Computed values

crystal, system, method, remark, result
reaction Ti(CH3CH(CH3)O)4* + H* → Ti(CH3CH(CH3)O)3* + CH3CH(CH3)OH* on Al-terminated Al3Ti(110), -, harmonic transition-state theory on RPBE//rev-vdW-DF2, "the saddle is only one stage's, and another may be higher; DFT didn't follow the whole path", "log10 of the forward rate constant in s⁻¹ at 200 °C, per site at unit coverages -3.3; log10 of the forward rate constant in s⁻¹ at 300 °C, per site at unit coverages -0.3; log10 of the forward rate constant in s⁻¹ at 400 °C, per site at unit coverages 1.9; log₁₀(k_−1/s⁻¹), reverse step, per site with θ = 1 for each reacting adsorbate, T = 300 °C -2.2"
reaction AlH2(acac)* → AlH(acac)* + H* on Al-terminated θ-CuAl2(001), acac: acetylacetonate, harmonic transition-state theory on optB88-vdW//rev-vdW-DF2, the same calculation in rev-vdW-DF2 missed its lab check on barriers; the surface itself rearranges, "base-10 logarithm of the forward reaction rate constant in s⁻¹ at 200 °C 4.8; base-10 logarithm of the forward reaction rate constant in s⁻¹ at 300 °C 6.3; base-10 logarithm of the forward reaction rate constant in s⁻¹ at 400 °C 7.3; log₁₀(k_−1/s⁻¹), reverse step, per site with θ = 1 for each reacting adsorbate, T = 300 °C 6.7"
elementary step Ta(CH3)Br4* + * → TaBr4* + CH3* on Al-terminated Al3Ta(110), -, harmonic transition-state theory on rev-vdW-DF2, this method missed its lab check on barriers, "base-10 logarithm of the forward reaction rate constant in s⁻¹ at 200 °C 9.3; base-10 logarithm of the forward reaction rate constant in s⁻¹ at 300 °C 9.9; base-10 logarithm of the forward reaction rate constant in s⁻¹ at 400 °C 10.2; log₁₀(k_−1/s⁻¹), reverse step, per site with θ = 1 for each reacting adsorbate, T = 300 °C 0.5"
reaction Rh(C2H4)2(Cp)* + O* → Rh(C2H4)2* + cyclo[CH(O)CHCHCHCH]* on Rh(111), -, harmonic transition-state theory on r²SCAN+rVV10//rev-vdW-DF2, "the same calculation in rev-vdW-DF2 missed its lab check on barriers; the barrier may be too low, as DFT didn't follow the whole path; a lower minimum lies just before the saddle; only an estimate, as no saddle converged; the slab's lower magnetic state isn't used", "log10 of the forward rate constant in s⁻¹ at 200 °C, per site at unit coverages 10.1; log10 of the forward rate constant in s⁻¹ at 300 °C, per site at unit coverages 10.6; log10 of the forward rate constant in s⁻¹ at 400 °C, per site at unit coverages 11.0"
the reaction SiF2CH3* → CH3* + SiF2* on Si-terminated tetragonal MoSi2(112), -, harmonic transition-state theory on RPBE//rev-vdW-DF2, "only an estimate, as no saddle converged", "base-10 logarithm of the forward reaction rate constant in s⁻¹ at 200 °C -0.5; base-10 logarithm of the forward reaction rate constant in s⁻¹ at 300 °C 1.6; base-10 logarithm of the forward reaction rate constant in s⁻¹ at 400 °C 3.2; log₁₀(k_−1/s⁻¹), reverse step, per site with θ = 1 for each reacting adsorbate, T = 300 °C 3.1"
dissociation of adsorbed Cu(CF3C(O)CC(CF3)O) into Cu* and CF3C(O)CC(CF3)O* on Cu(111), -, harmonic transition-state theory on RPBE//rev-vdW-DF2, -, "base-10 logarithm of the forward reaction rate constant in s⁻¹ at 200 °C 10.5; base-10 logarithm of the forward reaction rate constant in s⁻¹ at 300 °C 10.8; base-10 logarithm of the forward reaction rate constant in s⁻¹ at 400 °C 11.0; log₁₀(k_−1/s⁻¹), reverse step, per site with θ = 1 for each reacting adsorbate, T = 300 °C 11.7"
the reaction cyclo[CH(O)CHCHCHCHCH]* + O* → cyclo[CCH(O)CHCHCHCH]* + OH* on Mo(111), -, harmonic transition-state theory on rev-vdW-DF2, this method missed its lab check on barriers, "log10 of the forward rate constant in s⁻¹ at 200 °C, per site at unit coverages -1.9; log10 of the forward rate constant in s⁻¹ at 300 °C, per site at unit coverages 0.8; log10 of the forward rate constant in s⁻¹ at 400 °C, per site at unit coverages 2.6; log₁₀(k_−1/s⁻¹), reverse step, per site with θ = 1 for each reacting adsorbate, T = 300 °C 3.6"
dissociation of adsorbed MoO(NH)(OH)Cl into adsorbed Mo(NH)(OH)Cl and O on Mo/N-terminated β-Mo2N(001), -, harmonic transition-state theory on optB88-vdW//rev-vdW-DF2, the same calculation in rev-vdW-DF2 missed its lab check on barriers; the program warned about an electronic state, "base-10 logarithm of the forward reaction rate constant in s⁻¹ at 200 °C -2.4; base-10 logarithm of the forward reaction rate constant in s⁻¹ at 300 °C 0.5; base-10 logarithm of the forward reaction rate constant in s⁻¹ at 400 °C 2.5; log₁₀(k_−1/s⁻¹), reverse step, per site with θ = 1 for each reacting adsorbate, T = 300 °C 7.6"
decomposition of the SiCl adsorbate to Cl and Si adatoms on tungsten (110), -, harmonic transition-state theory on r²SCAN+rVV10//rev-vdW-DF2, the same calculation in rev-vdW-DF2 missed its lab check on barriers; the saddle is mainly another motion than the bond's breaking, "base-10 logarithm of the forward reaction rate constant in s⁻¹ at 200 °C 7.4; base-10 logarithm of the forward reaction rate constant in s⁻¹ at 300 °C 8.2; base-10 logarithm of the forward reaction rate constant in s⁻¹ at 400 °C 8.8; log₁₀(k_−1/s⁻¹), reverse step, per site with θ = 1 for each reacting adsorbate, T = 300 °C 2.0"
decomposition of surface-bound SiCl2CH3 to surface-bound CH3 and SiCl2 on silicon-terminated C54-TiSi2(111), -, harmonic transition-state theory on r²SCAN+rVV10//rev-vdW-DF2, the same calculation in rev-vdW-DF2 missed its lab check on barriers, "base-10 logarithm of the forward reaction rate constant in s⁻¹ at 200 °C 3.4; base-10 logarithm of the forward reaction rate constant in s⁻¹ at 300 °C 5.0; base-10 logarithm of the forward reaction rate constant in s⁻¹ at 400 °C 6.1; log₁₀(k_−1/s⁻¹), reverse step, per site with θ = 1 for each reacting adsorbate, T = 300 °C 7.5"
"ligand dissociation step Al(N(CH3)2)2L* → Al(N(CH3)2)L* + N(CH3)2* (L = N,N'-dimethylacetamidinate) on Al/Rh-terminated RhAl(110)", "Me-amd: N,N'-dimethylacetamidinate", harmonic transition-state theory on rev-vdW-DF2, "this method missed its lab check on barriers; the barrier may be far too high, as the path may not begin at the reactant's lowest pose", "base-10 logarithm of the forward reaction rate constant in s⁻¹ at 200 °C 5.4; base-10 logarithm of the forward reaction rate constant in s⁻¹ at 300 °C 7.0; base-10 logarithm of the forward reaction rate constant in s⁻¹ at 400 °C 8.0; log₁₀(k_−1/s⁻¹), reverse step, per site with θ = 1 for each reacting adsorbate, T = 300 °C 1.8; log10 of the reactive sticking probability at 300 °C 0.0"
Al(C2H5)3Br dissociation into Al(C2H5)2Br and C2H5 on the Al-terminated (110) surface of γ-TiAl, -, harmonic transition-state theory on r²SCAN+rVV10//rev-vdW-DF2, "the same calculation in rev-vdW-DF2 missed its lab check on barriers; only an estimate, as no saddle converged; the slab's lower magnetic state isn't used; further bonds break past the saddle", "base-10 logarithm of the forward reaction rate constant in s⁻¹ at 200 °C 7.2; base-10 logarithm of the forward reaction rate constant in s⁻¹ at 300 °C 8.2; base-10 logarithm of the forward reaction rate constant in s⁻¹ at 400 °C 8.9; log₁₀(k_−1/s⁻¹), reverse step, per site with θ = 1 for each reacting adsorbate, T = 300 °C 3.6"
"surface dissociation step CO(ad) → C(ad) + O(ad) on IrAl(110), Al/Ir termination", -, harmonic transition-state theory on r²SCAN+rVV10//rev-vdW-DF2, the same calculation in rev-vdW-DF2 missed its lab check on barriers, "base-10 logarithm of the forward reaction rate constant in s⁻¹ at 200 °C -19.1; base-10 logarithm of the forward reaction rate constant in s⁻¹ at 300 °C -13.7; base-10 logarithm of the forward reaction rate constant in s⁻¹ at 400 °C -9.8; log₁₀(k_−1/s⁻¹), reverse step, per site with θ = 1 for each reacting adsorbate, T = 300 °C 0.5; log10 of the reactive sticking probability at 300 °C -8.9"
dissociation of adsorbed AlH3Cl into adsorbed AlH3 and Cl on the Al/Co-terminated CoAl(110) surface, -, harmonic transition-state theory on optB88-vdW//rev-vdW-DF2, the same calculation in rev-vdW-DF2 missed its lab check on barriers, "base-10 logarithm of the forward reaction rate constant in s⁻¹ at 200 °C 11.3; base-10 logarithm of the forward reaction rate constant in s⁻¹ at 300 °C 11.5; base-10 logarithm of the forward reaction rate constant in s⁻¹ at 400 °C 11.7; log₁₀(k_−1/s⁻¹), reverse step, per site with θ = 1 for each reacting adsorbate, T = 300 °C 10.5"
reaction SiCH3* → CH3* + Si* on Si-terminated IrSi(011) (axes b < a < c), -, harmonic transition-state theory on r²SCAN+rVV10//rev-vdW-DF2, the same calculation in rev-vdW-DF2 missed its lab check on barriers, "base-10 logarithm of the forward reaction rate constant in s⁻¹ at 200 °C -1.1; base-10 logarithm of the forward reaction rate constant in s⁻¹ at 300 °C 1.2; base-10 logarithm of the forward reaction rate constant in s⁻¹ at 400 °C 2.9; log₁₀(k_−1/s⁻¹), reverse step, per site with θ = 1 for each reacting adsorbate, T = 300 °C 0.4"
CCO* → C2* + O* on Pt(111), -, harmonic transition-state theory on rev-vdW-DF2, this method missed its lab check on barriers, "base-10 logarithm of the forward reaction rate constant in s⁻¹ at 200 °C -27.8; base-10 logarithm of the forward reaction rate constant in s⁻¹ at 300 °C -20.8; base-10 logarithm of the forward reaction rate constant in s⁻¹ at 400 °C -15.9; log₁₀(k_−1/s⁻¹), reverse step, per site with θ = 1 for each reacting adsorbate, T = 300 °C 0.0"